[r²SCAN] Mg3ZnBi in P2_1/m: average volume of magnesium atoms by Bader partitioning = 8.6 Å³, average volume of zinc atoms by Bader partitioning = 33.2 Å³, average volume of bismuth atoms by Bader partitioning = 55.9 Å³
[r²SCAN] Y6AuIn5 in Cmmm: average volume of yttrium atoms by Bader partitioning = 18.0 Å³, average volume of gold atoms by Bader partitioning = 33.2 Å³, average volume of indium atoms by Bader partitioning = 34.2 Å³